K4H4SeS3 [P1] by PBEsol → energy of mixing from KHSe and KHS in the Cc structure 0.274 meV/atom